First-principles data

Calculations on a CoRu5(10-10) slab (space group R32) (5.3 Å thick layer) with r²SCAN (remark: doubtful) yield a N(E) within ~0.2 eV of EF of 1.161 states/eV per atom, a spin polarization ratio near the Fermi energy of 1.51 % and a maximum site-projected spin moment of 2.143 μ_B.
With LDA, we obtain for a neutral Al vacancy (site 3 of 3) in AgAl6 (space group I4/mmm) (35-atom cell) a N(E) within ~0.4 eV of EF of 0.332 states/eV per atom.
With HSE06, we obtain for a HfCaO3(11-20) slab (space group R-3) (5.5 Å thick layer) a calculated Eg^dir of 5.100 eV.
Calculations on Na2Co2Ca3BaN2 (space group Fmmm) with HSE06 yield a N(E) within ~0.4 eV of EF of 0.433 states/eV per atom and an energy relative to the composition-weighted average of Ba2CoNaN and Ca2CoNaN in their P4/mmm forms of 36.29 meV/atom.
Calculations on S substituting for Br in Pb2As3O6Br (space group P21/m) (1 in 4) with HISS yield a calculated E_LUMO − E_HOMO of 2.320 eV, a total spin moment per cell of 1 μ_B and a maximum site-projected spin moment of 0.828 μ_B.
Calculations on a neutral In vacancy (V_In) (site 1 of 6) in In6P4AsSb (space group P3m1) (calculated in a cell of 36 atoms) with LDA (remark: doubtful: the moment doesn't fit the electron count, so bands are partly filled on this k-mesh) yield a total spin moment per cell of 1.633 μ_B and a maximum site-projected spin moment of 0.348 μ_B.
With GGA-PBEsol, we obtain for Ni2Ru4Sc3Hf3 (space group I4/mmm) a compression modulus of 169 GPa.
With HSE06, we obtain for the (110) surface of Sn3Te (space group P4/mmm) (6.1 Å film) a calculated band gap of 0.00 eV.
With r²SCAN, we obtain for AgCuRu6Ti8 (space group Fmm2) a mass density of 8.169 g/cm³, an average nearest-neighbor distance of 2.651 angstrom, a lattice constant a of 6.189 angstrom, a lattice parameter b of 8.742 angstrom, a c-axis lattice parameter of 17.44 angstrom and a mean bond length at the Cu site for 8-fold coordination of 2.657 angstrom.
Calculations on substitutional Bi on the Ni site (Bi_Ni) in A15 NiV3 (1 out of 8) with HSE06 yield a N(E) within ~0.4 eV of EF of 0.745 states/eV per atom.
Calculations on Ta3In (space group P4/mmm) with r²SCAN yield a lattice constant a of 3.432 angstrom, a c-axis lattice parameter of 6.355 angstrom, a mass density of 14.59 g/cm³, an average nearest-neighbor distance of 2.868 angstrom and a minimum distance between any two atoms of 2.834 angstrom.
Calculations on the (11-20) surface of KScS2 (space group R-3m) (9.5 Å film) with LDA yield a calculated Eg^dir of 1.510 eV.
Calculations on substitutional Pb on the Bi site (Pb_Bi) in BiPtSe (space group P2_13) (1 out of 8) with rev-vdW-DF2 yield a N(E) within ~0.4 eV of EF of 0.425 states/eV per atom.
With GGA-PBEsol, we obtain for a neutral Ru interstitial (Ru_i) in Ru2BaGe2 (space group Fddd) (calculated in a cell of 30 atoms) a N(E) within ~0.4 eV of EF of 0.485 states/eV per atom.
Calculations on substitutional Al on the Fe site (Al_Fe) (next to 3 Co, 10 Fe and 1 Ge) in CoFe6Ge (space group R-3m) (1 out of 24) with r²SCAN yield a substitution energy of -0.57 eV.
Calculations on substitutional In on the Pd site (In_Pd) in Al3Pd2La (space group P6/mmm) (1 out of 12) with HSE06 (remark: doubtful: it includes the strain energy of another functional's geometry) yield a substitution energy of 1.75 eV.